Simulation summary

one Ga atom on a free-standing 1H-WS2 monolayer with a top-bottom S vacancy pair at the closest possible separation, as adsorbed, periodic sheet model with 79 atoms / r2SCAN+rVV10 / top filled electronic level, measured from the vacuum level on the side where the atom sits: -5.00 eV / E_LUMO vs. vacuum level on the side with the atom: -4.55 eV
Si2N2O in Cmc21, Al on Si's site next to a vacancy of O, charge 0, spin 1/2, about C1 symmetry, nucleus: N with 3 Si at 1.71 to 1.74 Å, 1.71 Å from the atom with the most spin, the 2nd highest in isotropic coupling's size of 3 such / PBEsol on HSE06 geometries (remark: this charge is never the stable one) / isotropic part of the nitrogen-14 hyperfine tensor: 17.0 MHz / nitrogen-14 anisotropic hyperfine parameter (A∥ − a)/2: 3.82 MHz / e²Qq/h (¹⁴N): -1.85 MHz / atomic spin population (Voronoi partitioning): 0.077 electrons
amorphous In-Ga-Zn oxide (In:Ga:Zn = 1:1:2), In atom (bonded to 5 O and 1 H; to 6 O without the defect; 1.88 Å from the defect) at interstitial H (charge -1; as H on metal; nearest metals Ga at 1.7 Å, In at 1.9 Å, Zn at 2.7 Å, In at 3.1 Å and Zn at 3.2 Å) / LAK on r2SCAN geometries (remark: such values missed their lab check, which had only other elements; a learned potential made the glass; usually not the lowest form at this charge) / C_Q(¹¹⁵In): -214 MHz
gas-phase reaction In(iPr)3 → In(iPr)2 + iPr / CCSD(T)//PBE0-D3(BJ) (remark: not checked against measurements) / bond-breaking enthalpy at 298 K: 221.6 kJ/mol
gaseous WO(OH)Cl2I / ωB97X-D3(BJ) / dipole moment μ: 2.55 D
the gas-phase reaction SbCl2I → SbCl2 + I / a collision-limit estimate on PBE0-D3(BJ) (remark: not checked against measurements) / log₁₀ of the upper-bound high-pressure-limit rate coefficient in s⁻¹ at 200 °C: -7.2 / log₁₀ of the upper-bound high-pressure-limit rate coefficient in s⁻¹ at 300 °C: -3.1 / log₁₀ of the upper-bound high-pressure-limit rate coefficient in s⁻¹ at 400 °C: -0.3
isolated system of one neutral hafnium atom and one neutral bismuth atom, best candidate found for the electronic ground state / scalar-relativistic r2SCAN / ΔE from the lowest to the next-lowest electronic configuration found at R = 2.2 Å: 0.50 eV / ΔE from the lowest to the next-lowest electronic configuration found at R = 2.4 Å: 0.48 eV
the reaction Co(tmeda)* → Co(CH3N(CH2)CH2CH2N(CH3)CH3)* + H* on Al/Co-terminated CoAl(110), tmeda: tetramethylethylenediamine / rev-vdW-DF2 (remark: this method puts whole depositions too far uphill) / reaction energy with each species adsorbed separately: -0.01 eV
amorphous AlOF, reaction Al* + F* + Al(CH3)3(g) → Al(CH3)* + AlF(CH3)2(g) at a top Al atom (originally bonded to 4 F and 2 O), reconstructed surface, 1.39 nm² cell / rev-vdW-DF2//r2SCAN+rVV10 (remark: not checked against measurements; one site of one small amorphous model) / reaction energy of ligand uptake: -0.01 eV
gaseous WF6(SMe2), name: (dimethyl sulfide)hexafluorotungsten / ωB97M-V//ωB97X-D3(BJ) / S 3p component of the MO emptied upon vertical ionization: 70 % / F 2p component of the MO emptied upon vertical ionization: 10 % / H 1s component of the MO emptied upon vertical ionization: 9 % / W 5d component of the MO emptied upon vertical ionization: 5 % / rms radius of the orbital vacated by ionization without geometry relaxation: 1.8 Å
decomposition of surface-bound AlH3Cl to surface-bound AlH2Cl and hydrogen adatom on Mo(110) / harmonic transition-state theory on RPBE//rev-vdW-DF2 (remark: the program warned about an electronic state; the barrier may be too low, as DFT didn't follow the whole path) / log10 of the backward rate constant in site⁻¹ s⁻¹ at 300 °C and unit coverages: 4.0
an adlayer of CN on Si-terminated IrSi(011) (axes b < a < c), 1.57 nm² cell / r2SCAN+rVV10//rev-vdW-DF2 (remark: not checked against measurements) / E_f/adsorbate (mean) at 0.6 per nm², gas references CH4, NH3 and H2: 2.66 eV / E_f/adsorbate (mean) at 2.5 per nm², gas references CH4, NH3 and H2: 2.66 eV / E_f/adsorbate (mean) at 5.1 per nm², gas references CH4, NH3 and H2: 2.74 eV / E_f/adsorbate (mean) at 10.2 per nm², gas references CH4, NH3 and H2: 3.00 eV